Calculated properties

| formula | space group | method | volume per atom [Å³/atom] |
|---|---|---|---|
| V2Os3Si | No. 139 | DFT-r2SCAN | 13.2 |